Calculated properties

Q: What does SevenNet-l3i5 (machine-learned potential) give for BaV4O6 (P4/mmm)?
A: The volume is 12.2 Å^3/atom.